compound; symmetry; system; experiment; theory; remark; result
Co2MgScY; I-4m2, no. 119; -; -; PBEsol; -; bulk elastic modulus 90 GPa
AlLiS2; I-42d, no. 122; -; -; r2SCAN; -; calculated Eg 4.0 eV
AgCl6Cs2Ga; Fm-3m, no. 225; -; -; PBEsol; -; lowest zone-center optical phonon frequency (negative if imaginary) 52.41 cm⁻¹
W3NbC2N2; Pmm2; -; -; r2SCAN; -; "total EPC strength λ 0.467; electronic MFP λe (T = 300 K) 7.412 nm"
NNi2Si2Sr; I4/mmm, no. 139; -; -; PBEsol; -; bulk elastic modulus 136 GPa
LaPtAu2; I4/mmm; -; -; HSE06; -; formation energy from the elements -0.7 eV/atom
Au2Cd3Ir; P4/mmm, no. 123; -; -; PET-OMAD-S (machine-learned potential); without LO-TO splitting; ω_max(Γ) 179 cm⁻¹
ordered HfSnSe0.5S0.5; P4mm, no. 99; -; -; N12; -; atomic volume 20 Å3/atom
Al2CuPt3; P3m1, no. 156; -; -; PBEsol; -; DOS within ~0.2 eV of EF 0.482 states/eV per atom
AlAsCa3O3; P63/mmc, no. 194; -; -; BLYP; -; calculated Eg 0.9 eV
In4N2PAs; I-4; +3% biaxial strain in the (001) plane; -; HSE06; -; calculated Eg 0.2 eV
CdHg5Te6; P31m, no. 157; -; -; HSE06; -; atomic volume 35 Å3/atom
CsF6SnTl; P312, no. 149; -; -; PBEsol; doubtful; directionally averaged hole effective mass (harmonic mean) 5.098 m0
W2N; Pmmn; -; W2N (Fm-3m): formation enthalpy = -17 kcal/mol, or -0.246 eV/atom (298 K); MS-B86bl; -; formation energy from the elements 0.0 eV/atom
Cu2SnZr; Fm-3m, no. 225; -; -; vdW-DF-C09; -; atomic volume 16 Å3/atom
Cl6InLiNa2; R3, no. 146; -; -; RS-DDH; -; calculated Eg 7.2 eV